First-principles data

r2SCAN on HSE06 geometries gives Na replacing Al (Na_Al) in α-Al2O3 (charge +1, spin 3/2, about C3 symmetry, nucleus: Al with 6 O at 1.85 to 1.97 Å, 2.92 Å from the atom with the most spin, mean of 3 alike) (remark: the ground state is unsure; the isotropic part lacks core polarization) an isotropic hyperfine parameter a for ²⁷Al of -2.55 MHz and a ²⁷Al dipolar hyperfine coupling b (A_∥ = a_iso + 2b) of 0.24 MHz.

r2SCAN on HSE06 geometries gives a C–B defect pair (C_N–B_Al) in AlN (aluminum nitride) (charge 0, spin 1/2, about C1 symmetry, nucleus: Al with 3 N at 1.87 to 1.88 Å and 1 C at 2.10 Å, 2.1 Å from the atom with the most spin) (remark: the isotropic part lacks core polarization) an isotropic hyperfine parameter a for ²⁷Al of 64.8 MHz and a ²⁷Al dipolar hyperfine coupling b (A_∥ = a_iso + 2b) of 16.5 MHz.